Computed values

SSeTe₂Zr₂ in #6, nanosheet, 2 layers
functional: HSE06+D3(BJ)
remark: doubtful
calculated Eg^dir: 0.327 eV